Computed values

## La₈CoAg₂ (space group C2/m)
r2SCAN results
electrons per atom (filled shells, La 5d): 2.3
band centre from the Fermi level (filled shells, La 5d): -1.13 eV
electrons per atom (filled shells, La 4f): 0.1
band centre from the Fermi level (filled shells, La 4f): -0.96 eV
electrons per atom (filled shells, Co 3d): 7.9
band centre from the Fermi level (filled shells, Co 3d): -1.68 eV

## NaFeP₂O₈ (space group P1̄)
r2SCAN+U shifted to the HSE06 gap results
refractive index at long wavelengths: 1.70
electronic permittivity: 2.91
refractive index at 589 nm: 1.74
birefringence at long wavelengths: 0.124
birefringence at 589 nm: 0.136
Abbe number: 26

## HoCu4Al8 (space group I4/mmm)
r2SCAN results
states at the Fermi level per eV per atom of its element (Ho 5d): 0.56
states at the Fermi level per eV per atom of its element (Cu 3d): 0.069
states at the Fermi level per eV per atom of its element (Al 3p): 0.18

## HfNbBi (space group C2/m)
r2SCAN results
states at Fermi level with spin-orbit coupling: 0.70 per eV per atom

## TiVMn (space group Amm2)
r2SCAN results
electrons per atom (filled shells, Ti 3d): 2.9
band centre from the Fermi level (filled shells, Ti 3d): -1.39 eV
electrons per atom (filled shells, V 3d): 4.0
band centre from the Fermi level (filled shells, V 3d): -1.56 eV
electrons per atom (filled shells, Mn 3d): 5.9
band centre from the Fermi level (filled shells, Mn 3d): -2.09 eV

## Dy(H₂PO₂)₃ (space group C2/m)
r2SCAN+rVV10 results
electrons per atom (filled shells, O 2p): 5.0
band centre from the valence band top (filled shells, O 2p): -2.36 eV

## Mg₂Al₄Si₅O₁₈ (space group P1)
r2SCAN results
mean Bader basin volume (Mg): 4.8 Å³
mean Bader basin volume (Al): 3.5 Å³
mean Bader basin volume (Si): 2.8 Å³
mean Bader basin volume (O): 17.4 Å³

## ScNiRuSn (space group F4̄3m)
r2SCAN results
bulk modulus: 156 GPa

## Am₂AlH₇ (space group C2/c)
r2SCAN results
energy above hull: 0.0 meV/atom
cohesive energy: 2.88 eV/atom
density: 8.07 g/cm³
formation energy with spin-orbit coupling: -0.414 eV/atom

## Zr₅CoSn₃ (space group P6₃/mcm)
r2SCAN results
electrons per atom (filled shells, Sn 5p): 3.0
band centre from the Fermi level (filled shells, Sn 5p): -2.62 eV

## Pr(SO₄)Cl (space group P2₁/c)
r2SCAN results
electron effective mass: 1.50 electron masses

## CaY2Cu4Ga2 (space group C2/m)
r2SCAN results
volume: 19 Å³ per atom

## thortveitite-type Ca₂As₂O₇
r2SCAN results
electron effective mass: 0.54 electron masses

## Zr₅Si₄ (space group P6₃/mcm)
r2SCAN results
mean interband ε2 from 800 to 2500 nm: 28

## RhSbTe (space group P2₁/c)
r2SCAN results
reflectance (450 nm): 53 %
reflectance (550 nm): 51 %
reflectance (633 nm): 52 %
reflectance (650 nm): 52 %

## RbBa₂CrCl₈ (space group P1̄)
r2SCAN+U+rVV10 results
nearest neighbours (Cr–Cl): 2.34 Å
nearest neighbours (Ba–Cl): 2.96 Å
nearest neighbours (Rb–Cl): 3.23 Å

## LaRuIrP₂ (space group I4̄m2)
r2SCAN results
mean interband ε2 from 800 to 2500 nm: 18

## CuCo11O16 (space group P2/m)
r2SCAN+U results
electron mass (along b): 2.8 m_e
electron mass (at 6° from [10−1]): 10 m_e
electron mass (at 26° from [101]): 18 m_e

## C₁₁H₁₂N₂O₂ (space group P2₁)
r2SCAN+rVV10 results
hole mass (along a): 1.6 m_e
hole mass (along b): 16 m_e
hole mass (normal to the ab plane): 18 m_e

## Ca₂Ni₃B₆ (space group Cmmm)
r2SCAN results
elastic constant (C11): 298 GPa
elastic constant (C12): 102 GPa
elastic constant (C13): 106 GPa
elastic constant (C22): 365 GPa
elastic constant (C23): 57.9 GPa
elastic constant (C33): 302 GPa

## BaAu2F12 (space group P-4m2)
r2SCAN+rVV10 shifted to the HSE06 gap results
refractive index at long wavelengths: 1.69
electronic permittivity: 2.86
refractive index at 589 nm: 1.73
birefringence at long wavelengths: 0.001
birefringence at 589 nm: 0.002
Abbe number: 24

## CuAu₁₂Zn₃ (space group P4/mmm)
r2SCAN results
interband ε2 (0.5 eV): 142
interband ε2 (0.75 eV): 38
interband ε2 (1 eV): 16
interband ε2 (1.25 eV): 8.5
interband ε2 (1.5 eV): 5.8
interband ε2 (2 eV): 3.1

## Li4NiMn3(PO4)4 (space group Pm)
HSE06 results
calculated band gap: 4.2 eV

## HfZr3Ag2 (space group P4mm)
r2SCAN results
states at the Fermi level per eV per atom of its element (Hf 5d): 0.38
states at the Fermi level per eV per atom of its element (Zr 4d): 0.46
states at the Fermi level per eV per atom of its element (Ag 4d): 0.032